Crystal & System & Theory & Remark & EB(Si 2p3/2) − EB(Si 2p3/2, Si bonded to N and 3 C in SiMe3(NMe2) gas) [eV] \\
\hline
(101) surface of α-cristobalite SiO2 with a single-silanol density of 4.9 nm⁻² & Si atom (in C3H9O3Si; bonded to O and 2 C, and to O of the surface) of the adsorbed product of the step O-SiMe3* + O3 → O-SiMe2(OOOMe)* (earlier: SiMe3(NMe2) binds at O-H and loses NMe2 as HNMe2), areal coverage of 0.61 per square nanometer & HSE06 ΔSCF on r2SCAN+rVV10 geometries & not checked against measurements; the product may have lower forms & 1.68 \\